Simulation summary

formula & space group & method & remark & result \\
\hline
GaSrSi & P-6m2 & r²SCAN & - & a-axis plasma energy 4.6 eV; c-axis plasma frequency 3.0 eV \\
AlIrZrMg & F-43m & r²SCAN & signs depend on the cell's orientation & linear electro-optic coefficient r41 -0.34 pm/V \\